First-principles data

| Formula | Symmetry | System | Functional | Remark | Result |
|---|---|---|---|---|---|
| α-Al2O3 | R-3c | N on O's site next to Zn on Al's site, charge +1, spin 1/2, about C1 symmetry | PBEsol on HSE06 geometries | this charge is never the stable one | N↑ − N↓ summed over all Al atoms 0.02 electrons; N↑ − N↓ summed over all N atoms 0.61 electrons; N↑ − N↓ summed over all O atoms 0.32 electrons; N↑ − N↓ summed over all Zn atoms 0.04 electrons |
| AlN | - | substitutional B impurity at the Al site next to a N interstitial, charge state +1, S = 1, approximately Cs symmetry | DFT-HSE06 | the ground state is unsure | N↑ − N↓ summed over all Al atoms 0.11 electrons; N↑ − N↓ summed over all B atoms 0.05 electrons; N↑ − N↓ summed over all N atoms 1.84 electrons |